Calculated properties

rutile (TiO2), H at an interstitial site complexed with H at an interstitial site (H_i–H_i), charge +1, spin 1/2, about C1 symmetry, nucleus: Ti with 6 O at 1.99 to 2.04 Å, with the most spin; DD-PBE0 on HSE06 geometries (remark: hardly checked against measurements for such a metal; this charge is never the stable one; much of the isotropic part may be the PAW potential's error; the orbital term is left out, and may be large); ⁴⁷Ti isotropic hyperfine coupling constant: 21.9 MHz
tetragonal SrTiO3 in I4/mcm, tetragonal, vacant Sr site complexed with H at an interstitial site (Va_Sr–H_i), charge 0, spin 1/2, about C1 symmetry, nucleus: Ti with 6 O at 1.84 to 2.10 Å, 2.06 Å from the atom with the most spin; DD-PBE0 on HSE06 geometries (remark: this charge is never the stable one; some of the distortion may be the host's own); ⁴⁷Ti isotropic hyperfine coupling constant: 3.16 MHz; anisotropic HFCC b(⁴⁷Ti) in A∥ = A_iso + 2b: -0.20 MHz; ⁴⁷Ti QCC: -12.1 MHz; local spin population from Voronoi analysis: -0.028 electrons